With PET-OMAD-S (machine-learned potential), we obtain for ScAuCd in No. 123 a shear modulus (Hill average) of 29.87 GPa, a Young's modulus (Hill average) of 81.04 GPa, an elastic constant C11 of 109.9 GPa, an elastic constant C12 of 95.20 GPa, an elastic constant C13 of 75.46 GPa and an elastic constant C33 of 136.6 GPa.

Calculations on WPt$_3$ in No. 123 with TPSS yield a density of states within about 0.2 eV of the Fermi level of 0.736 states/eV per atom and a mean Fermi velocity of 5.437 10⁵ m/s.

When DyHO2 (P21/m) is measured, the ordered moment is 9.4 μB (monoclinic, for Dy, 4.2 K). With DFT (PBEsol), we obtain for DyHO$_2$ in No. 11 a density of states within about 0.2 eV of the Fermi level of 1.614 states/eV per atom, a spin polarisation near the Fermi level of -100 % and a largest spin moment on one atom of 4.844 μB.

With r2SCAN meta-GGA, we obtain for CsLiIn$_4$Bi$_2$ in No. 156 a density of states within about 0.2 eV of the Fermi level of 0.325 states/eV per atom.

With r2SCAN+rVV10, we obtain for Ti$_5$Mo$_4$Co in No. 123 a magnetic moment of 0.0 μB/atom.

Calculations on TiRuPtAl in No. 119 with rev-vdW-DF2 (remark: doubtful: it includes the strain energy of another functional's geometry) yield a formation energy of -0.9 eV/atom.

Calculations on Rh$_2$Pd$_7$ in No. 69 with SevenNet-l3i5 (machine-learned potential) yield a volume of 15 Å³/atom.

Calculations on RhNi$_6$Cu$_5$ in No. 71 with DFT (PBEsol) yield a volume of 11 Å³/atom.

Calculations on Ba6HfZr3O14 in Amm2 with DFT (PBEsol) yield a theoretical smallest direct gap of 3.199 eV.

Calculations on Pt$_2$Si$_3$ in No. 194 (+0.5% uniaxial deformation along [11$\bar{2}$0]) with DFT (PBEsol) yield a volume of 16 Å³/atom.

Calculations on MgGa2Te4 in Ama2 with DFT (PBEsol) yield an onset of strong absorption (10 per μm) of 1.653 eV, a reflectance at 589 nm of 33.75 %, a refractive index at 589 nm of 3.450, an extinction coefficient at 589 nm of 1.013, a refractive index at 193 nm of 1.256 and an extinction coefficient at 193 nm of 2.260.

With DFT (PBEsol), we obtain for Fr$_3$KBr$_4$ in No. 65 (+1.5% uniaxial deformation along [010]) an energy relative to the unstrained cell of 0.804 meV/atom and a uniaxial stress, positive in tension of 0.398 GPa.